Calculated properties

Hg3Pd7Mg2 (space group I4/mmm, No. 139) by phonons alone in r2SCAN, at 300 K => electron mean free path λ at 300 K (r2SCAN) 19.7 nm
Sc2Ti3Si4 (space group P21/c) by phonons alone in r2SCAN, at 300 K => electron mean free path λ at 300 K (r2SCAN) 3.9 nm
Zr4AlN3 (space group P6_3/mmc, No. 194) by phonons alone in r2SCAN, at 300 K => electron mean free path λ at 300 K (r2SCAN) 5.1 nm
tantalum digermanide (space group P6_222, No. 180) by phonons alone in r2SCAN, at 300 K => electron mean free path λ at 300 K (r2SCAN) 5.1 nm
Ti5VC5 (space group C2/m) by phonons alone in r2SCAN, at 300 K => electron mean free path λ at 300 K (r2SCAN) 5.7 nm
Pb3Hg3Ho2 (space group Pmmm, No. 47) by phonons alone in r2SCAN, at 300 K => electron mean free path λ at 300 K (r2SCAN) 4.9 nm
GaTi4N2 (space group Cmcm, No. 63) by phonons alone in r2SCAN, at 300 K => electron mean free path λ at 300 K (r2SCAN) 5.6 nm
Ni3Sc2P4 (space group P-4m2, No. 115) by phonons alone in r2SCAN, at 300 K => electron mean free path λ at 300 K (r2SCAN) 6.7 nm
Sc3Ho2Se6 (space group C2/m, No. 12) by phonons alone in r2SCAN, at 300 K => electron mean free path λ at 300 K (r2SCAN) 5.3 nm
Cu2LiSe2 (space group P-4m2, No. 115) by phonons alone in r2SCAN, at 300 K => electron mean free path λ at 300 K (r2SCAN) 7.1 nm
Nb3HfC4 (space group C2/m, No. 12) by phonons alone in r2SCAN, at 300 K => electron mean free path λ at 300 K (r2SCAN) 3.6 nm
Zn4Ni3Li2 (space group P-3m1, No. 164) by phonons alone in r2SCAN, at 300 K => electron mean free path λ at 300 K (r2SCAN) 10.7 nm
NbZrB3 (space group Cmcm, No. 63) by phonons alone in r2SCAN, at 300 K => electron mean free path λ at 300 K (r2SCAN) 22.9 nm
CuZr4Ge (space group I422, No. 97) by phonons alone in r2SCAN, at 300 K => electron mean free path λ at 300 K (r2SCAN) 1.7 nm
La5Ni2Al3 (space group Cmcm) by phonons alone in r2SCAN, at 300 K => electron mean free path λ at 300 K (r2SCAN) 1.4 nm
MgLi4 (space group R-3m, No. 166) by phonons alone in r2SCAN, at 300 K => electron mean free path λ at 300 K (r2SCAN) 13.0 nm
SnRhLa (space group P-62m, No. 189) by phonons alone in r2SCAN, at 300 K => electron mean free path λ at 300 K (r2SCAN) 2.3 nm
Er3CSe2 (space group P-3m1, No. 164) by phonons alone in r2SCAN, at 300 K => electron mean free path λ at 300 K (r2SCAN) 7.4 nm
TiHf5C6 (space group C2/m, No. 12) by phonons alone in r2SCAN, at 300 K => electron mean free path λ at 300 K (r2SCAN) 20.6 nm
HoPtIn (space group P-62m) by phonons alone in r2SCAN, at 300 K => electron mean free path λ at 300 K (r2SCAN) 4.7 nm
YRuCu (space group Imma) by phonons alone in r2SCAN, at 300 K => electron mean free path λ at 300 K (r2SCAN) 6.0 nm
NbZrN (space group P4/nmm, No. 129) by phonons alone in r2SCAN, at 300 K => electron mean free path λ at 300 K (r2SCAN) 5.8 nm
Ir2Ho2Si (space group C2/c, No. 15) by phonons alone in r2SCAN, at 300 K => electron mean free path λ at 300 K (r2SCAN) 2.2 nm
Al3Cu2Ba (space group Cmcm, No. 63) by phonons alone in r2SCAN, at 300 K => electron mean free path λ at 300 K (r2SCAN) 15.5 nm
NiZr3C (space group Cmcm, No. 63) by phonons alone in r2SCAN, at 300 K => electron mean free path λ at 300 K (r2SCAN) 4.9 nm
GaCa2Si3 (space group Imm2, No. 44) by phonons alone in r2SCAN, at 300 K => electron mean free path λ at 300 K (r2SCAN) 6.3 nm
Th5As4Se (space group Immm) by phonons alone in r2SCAN, at 300 K => electron mean free path λ at 300 K (r2SCAN) 7.5 nm
Al3ZnMg2 (space group R-3m, No. 166) by phonons alone in r2SCAN, at 300 K => electron mean free path λ at 300 K (r2SCAN) 9.4 nm
Hf2O (space group Pnnm, No. 58) by phonons alone in r2SCAN, at 300 K => electron mean free path λ at 300 K (r2SCAN) 10.6 nm
LaNiZn11 (space group C2/m) by phonons alone in r2SCAN, at 300 K => electron mean free path λ at 300 K (r2SCAN) 6.7 nm
GaZr4C2 (space group Cmcm, No. 63) by phonons alone in r2SCAN, at 300 K => electron mean free path λ at 300 K (r2SCAN) 4.8 nm
Sn4Sc5 (space group Cmce, No. 64) by phonons alone in r2SCAN, at 300 K => electron mean free path λ at 300 K (r2SCAN) 7.6 nm